Computed values

Compound, Space group, Method, HSE06 electronic dielectric constant
Ag2RuCO2F6, P-1, "HSE06, on the structure from r2SCAN", 2.33